Computed values

With scalar-relativistic r2SCAN, we obtain for an isolated pair of neutral P and Ni atoms (lowest electronic state found, relative to the separate atoms) (remark: not checked against measurements) an interatomic potential energy U(r) at r = 0.5 Å of 812.2 eV, an interatomic potential energy U(r) at r = 0.6 Å of 469.1 eV, an interatomic potential energy U(r) at r = 0.7 Å of 270.2 eV, an interatomic potential energy U(r) at r = 0.8 Å of 151.9 eV, an interatomic potential energy U(r) at r = 0.9 Å of 87.32 eV and an interatomic potential energy U(r) at r = 1 Å of 51.58 eV.

Calculations on an adatom of Mo on free-standing monolayer 2H-MoTe2 with rev-vdW-DF2 (remark: the same atoms are lower as another defect; not checked against measurements) yield a binding energy of the free neutral atom to the sheet (positive if bound) of 1.20 eV.

Calculations on O at the As position (OAs) in cubic InAs in F-43m (Δμi = 0 for all elements, relative to the elemental phases) with HSE06 (remark: not checked against measurements) yield a defect formation energy at mid-gap of -0.69 eV, a stable charge state q at midgap EF of 1 e and a ΔEf(q = +1) with the Fermi energy at the VBM of -0.91 eV.

With ωB97M-V//r2SCAN+rVV10, we obtain for the reaction O-H* + RuO4 → O-RuO3(OH)* at a full inhibitor layer of methanesulfonic acid (bound by MeSO3H + OH* → CH3SO3* + H2O; 3.4 per nm²), less one molecule per cell, on OH-terminated amorphous SiO2 (4.1 OH nm⁻²) (A = 1.45 nm² per cell) (remark: not checked against measurements; its electronic state is in doubt; one patch of a glass that a learned potential made; the slab has a lower form) a ΔE, separated reactants → adsorbed products of 0.71 eV.

Calculations on the reaction MoO2Cl2* → MoO2Cl* + Cl* on Si-terminated Mo3Si(110) with optB88-vdW//rev-vdW-DF2 (remark: this method puts whole depositions too far uphill) yield a reaction energy with each species adsorbed separately of -0.12 eV.

Calculations on B at the Ga position (BGa) in α-GaN (C3v-symmetric defect, net charge 0) with HSE06 at r2SCAN's lattice yield a mean separation of the defect's boron atom from 4 neighbouring nitrogen atoms of 1.667 angstrom.

Calculations on Al_Ga defect near the interface between amorphous Al2O3 and the amorphous InGaZnO4 beneath it (2.2 Å into the a-InGaZnO4 from interface 1) with HSE06 (remark: one site in one model; a metastable level; includes a wider rearrangement of the stack; this method missed its lab check) yield a (+2/+1) charge transition level above the VBM of amorphous InGaZnO4 of 1.88 eV and a (+1/0) charge transition level above the VBM of amorphous InGaZnO4 of 0.89 eV.

Calculations on an O atom (bonded to 1 In and 3 Zn; 3.14 Å from the defect) at interstitial H (charge -1; as H on metal; nearest metals In at 1.8 Å, In at 2.5 Å, In at 2.9 Å, In at 3.2 Å and Zn at 3.3 Å) in amorphous phase of In-Ga-Zn-O with 2:1:3 cation stoichiometry with r2SCAN (remark: not checked against measurements; a learned potential made the glass; usually not the lowest form at this charge; without the cell's charged background, about 0.2 eV higher per unit of positive charge; with the core hole its sign may differ) yield an initial-state chemical shift of the O 1s binding energy from its mean in the defect-free film of -0.12 eV and a ΔEB(O 1s, initial state) with respect to the same site in the defect-free cell of 0.04 eV.

Calculations on the reaction HfCp2Cl2 → Hf(C5H5)2Cl* + Cl* (HfCp2Cl2 = dichlorobis(cyclopentadienyl)hafnium) on Cu2O(100) model of the Cu native oxide, with 5.6 bridging OH sites per nm² (A = 1.43 nm² per cell) with rev-vdW-DF2//r2SCAN+rVV10 (remark: not checked against measurements) yield a reaction energy from the separated reactants to the adsorbed products, with the surface annealed of -0.92 eV.

With r2SCAN-D4/SMD//B3LYP-D4 with 12 explicit outer waters, we obtain for the reaction of [Hg(H2O)6]²⁺ with C2H8N2 in water to give [Hg(C2H8N2)(H2O)4]²⁺ and 2 H2O (ligand, in any protonation state: ethylenediamine) (remark: the same calculation in ωB97M-V/SMD missed its lab check; the method's mean absolute error on like measurements is 1.9 log units; a structure keeps a stray imaginary mode) a log10 of the complex formation constant at 25 °C of 12.6.

Calculations on scission of NiI* into Ni* and I* on a NiAl(110) surface exposing both Al and Ni with harmonic transition-state theory on r2SCAN+rVV10//rev-vdW-DF2 (remark: the same calculation in rev-vdW-DF2 missed its lab check on barriers) yield a decadic logarithm of the forward rate coefficient in s⁻¹ at 200 °C of 7.4, a decadic logarithm of the forward rate coefficient in s⁻¹ at 300 °C of 8.3, a decadic logarithm of the forward rate coefficient in s⁻¹ at 400 °C of 8.9 and a 300 °C reverse rate constant per site at unit coverages, log10(k/s⁻¹) of 9.6.

Calculations on the reaction CoCp(CO)2 → Co(C5H5)(CO)* + CO* (CoCp(CO)2 = dicarbonyl(cyclopentadienyl)cobalt) at a full inhibitor layer of butanethiol (bound by BuSH → C4H9S* + ½ H2; 5.7 per nm²) on clean Ru(0001) (surface cell area 1.57 nm², p = 10 Pa) with transition-state theory on r2SCAN+rVV10 (remark: not checked against measurements; a spectator ligand has slipped on or left its metal; the inhibitors move aside, over an unknown barrier; the top may be a constrained point on the way into the layer; with estimated vibrations) yield a log10 of the frequency factor for reaction of the adsorbed molecule in s⁻¹ at 250 °C of 11.6 and a log k (base 10, k in s⁻¹) for the surface reaction from the adsorbed state at 250 °C of -12.1.

With r2SCAN-D4//ωB97X-D3(BJ), we obtain for dissociative electron attachment to gas-phase HfCl(NH2)3 yielding Hf(NH2)3⁻ + Cl (remark: not checked against measurements) a thermodynamic threshold energy at 0 K of 5.39 eV.

Calculations on Ir6Sn5B2 in P-62m (DFT-r2SCAN optimised crystal structure) with HSE06 yield a mean Fermi velocity vF of 7.10 ×10⁵ m/s.

Calculations on the gas-phase dissociation GaMe3(CO)⁺ → GaMe2(CO)⁺ + CH3 with ωB97M-V//ωB97X-D3(BJ) (remark: not checked against measurements) yield an energy change on dissociation at 0 K of 0.51 eV.

Calculations on the adsorbed product of the step O-H* + RuCp2 → O-Ru(C5H5)* + CpH on hydroxylated α-Al2O3(0001) termination with 15.3 μ-OH/nm² (at a coverage of 0.73/nm²) with r2SCAN on r2SCAN+rVV10 geometries (remark: the product may have lower forms) yield a ΔE_vac (adsorbate-covered minus adsorbate-free surface) of 0.55 eV.

Calculations on a Zn atom (bonded to 4 O; 3.90 Å from the defect) at an O vacancy (charge 0; the missing O was bonded to 2 In and 2 Zn; nearest metals Zn at 1.6 Å, Zn at 1.9 Å, In at 2.1 Å, In at 2.5 Å and Ga at 3.4 Å) in amorphous phase of In-Ga-Zn-O with 2:1:1 cation stoichiometry with r2SCAN (remark: such values missed their lab check; a learned potential made the glass) yield a C_Q(⁶⁷Zn) of 14.2 MHz and an asymmetry parameter η of the electric field gradient tensor of 0.50.

Calculations on the gas-phase dissociative electron attachment e⁻ + FeCl3 → FeCl2 + Cl⁻ with B2GP-PLYP-D3(BJ)//ωB97X-D3(BJ) (remark: not checked against measurements) yield a thermodynamic threshold energy at 0 K of -1.35 eV.

With r2SCAN-D4//ωB97X-D3(BJ), we obtain for the reactant complex of the gas-phase reaction CH3C(O)OH + Si(O)(OSiH3)3 → CH2C(O)OH + Si(OH)(OSiH3)3 (doublet; second reactant: a molecular model of a non-bridging oxygen, which is an Si-O radical; surface modeled: silica) (remark: not checked against measurements) an enthalpy minus the summed enthalpies of the isolated reactants, all at 298 K of -69.3 kJ mol⁻¹.

With rev-vdW-DF2, we obtain for Hf on W's site beside a vacancy of Se in free-standing monolayer 2H-WSe2 (remark: such values missed their lab check) a (+/0) defect level above the top of the valence band of -0.28 eV, a donor ionization energy (+/0) of 1.88 eV, a position of the +1/0 defect transition level relative to E_vac of -5.59 eV, an acceptor ionization energy (0/-) of 0.48 eV, a (0/-) defect level below the bottom of the conduction band of 1.12 eV and a position of the 0/-1 defect transition level relative to E_vac of -4.83 eV.

Calculations on the first intermediate in the aqueous cleavage of the Si-N bond of Si(NH2)3-NH2 (a cluster model of silicon nitride) by acid hydrolysis with H3O⁺ (3 further explicit waters, etchant at 1 mol/L, associative path; at this point: adduct) with ωB97M-V/SMD//B3LYP-D4 yield a WBI(Si–N_leaving) of 0.46, an IAO atomic charge at the Si centre of 1.72 e, a leaving N atom charge (IAO) of -0.76 e and a Wiberg index of the Si–O bond just formed of 0.38.

Calculations on the gas-phase dissociative electron attachment e⁻ + n-C5H12 → nBu + CH3⁻ (parent molecule: pentane) with PBE0-D3(BJ)//ωB97X-D3(BJ) (remark: not checked against measurements) yield a thermodynamic threshold energy at 0 K of 3.74 eV.

Calculations on a Zn atom (bonded to 4 O at 1.94 to 1.99 Å) in amorphous In-Ga-Zn oxide (In:Ga:Zn = 3:1:2) (defect-free, quenched sample 1) with HSE06 on r2SCAN geometries (remark: such values missed their lab check; a learned potential made the glass) yield a C_Q(⁶⁷Zn) of 10.4 MHz.

With LC-ωPBE-D3(BJ)/SMD//B3LYP-D4, we obtain for Si-N bond breaking by H2O (H2SO4-assisted, aqueous, Si3N4 cluster model Si(NH2)2F-NHSiH3) (extra explicit H2O: 3, etchant: 1 mol/L, preassociated, mechanism: associative) (remark: this method missed its lab check) a Gibbs energy change ΔG for forming the prereaction complex from the separated reactants at 25 °C of -0.6 kJ mol⁻¹, a ΔG of the first intermediate (adduct) vs. separated reactants at 25 °C of -40.5 kJ mol⁻¹, a free energy at 25 °C of the second activated complex (2 hydrogen transfers) relative to the sum of the individual reactant free energies of -29.9 kJ mol⁻¹, a Gibbs free energy of the second intermediate (adduct) relative to the separated reactants at 25 °C of -67.7 kJ mol⁻¹, a G(TS3, Si-O forming) − G(separated reactants) at 25 °C of -59.0 kJ mol⁻¹ and a relative free energy ΔG of the adduct INT3 at 25 °C with the separated reactants as reference of -78.4 kJ mol⁻¹.